DFT results

[r2SCAN+SOC] Sr2Pt3AuAs4 in P-4m2, neutral Sr-on-Au antisite, 40-atom cell: DOS within ~0.4 eV of EF = 0.344 states/eV per atom
[DFT (r2SCAN)] antiperovskite AlCCe3, Sn_Al defect, 1 of 8 replaced: DOS within ~0.4 eV of EF = 1.357 states/eV per atom, degree of spin polarisation around EF = 56.22 %, net spin magnetization integrated over the cell = 20.45 μ_B, largest local spin magnetic moment μ_spin = 0.707 μ_B